{"compound": "VPt8", "space_group": "I4/mmm", "method": "MEAM (force field)", "modulus of rigidity (Hill average) [GPa]": 82.24, "isotropic Young's modulus in the Voigt–Reuss–Hill (VRH) scheme [GPa]": 225.0, "elastic stiffness c11 [GPa]": 406.9, "elastic stiffness c12 [GPa]": 219.5, "elastic stiffness c13 [GPa]": 237.7, "elastic stiffness c33 [GPa]": 358.1}
{"compound": "Sc₅SbTe₄", "space_group": "I4/m", "method": "PET-OMat-S (machine-learned potential)", "modulus of rigidity (Hill average) [GPa]": 25.90, "isotropic Young's modulus in the Voigt–Reuss–Hill (VRH) scheme [GPa]": 68.09, "elastic stiffness c11 [GPa]": 120.0, "elastic stiffness c12 [GPa]": 37.79, "elastic stiffness c13 [GPa]": 22.19, "elastic stiffness c33 [GPa]": 146.7}